crystal  symmetry  case  functional  isotropic ¹³C hyperfine coupling a [MHz]  axial ¹³C hyperfine coupling b (A∥ = a + 2b) [MHz]  net spin on the atom (in its Voronoi cell) [electrons]
4H-SiC  P6_3mc  complex of P at the Si position and Mg at the Si position, 4H polytype, charge 0, spin 1/2, on the quasi-cubic site of Si and the quasi-cubic site of Si, about C1 symmetry, nucleus: C with 3 Si at 1.85 to 1.87 Å and 1 Mg at 2.19 Å, with the most spin  PBEsol on HSE06 geometries  26.0  34.7  0.373
C  Fd-3m  N on C's site next to O on C's site, charge 0, spin 1/2, about Cs symmetry, nucleus: C with 4 C at 1.53 to 1.55 Å, 2.33 Å from the atom with the most spin, mean of 2 alike  PBEsol on HSE06 geometries  43.7  4.07  0.039